At the DFT-PBEsol level, Al8C3SiGe2 in Cm (remark: doubtful: it includes the strain energy of another functional's geometry) shows an energy of mixing ΔE_mix (reference states: Al8C3Si3 and Al8C3Ge3, both in space group Cm) of -3.319 meV atom⁻¹.